First-principles data

crystal & case & method & remark & result \\
\hline
dissociation of TeO$_{2}$ into TeO and O in the gas phase & - & B2GP-PLYP-D3(BJ)//ωB97X-D3(BJ) & not checked against measurements & bond dissociation energy at 0 K 3.77 eV \\
H_i defect in amorphous In-Ga-Zn oxide, cation ratio In:Ga:Zn = 2:1:3 & charge +1, hydroxyl O bonded to Zn at 2.03 Å and In at 2.16 and 2.41 Å, next O at 1.54 Å from H & r²SCAN & a learned potential made the glass; this method's wavenumbers just missed their lab check & harmonic O-H stretch wavenumber 2636 cm-1; O-H bond length 1.019 Å; Bader charge of H 0.63 e \\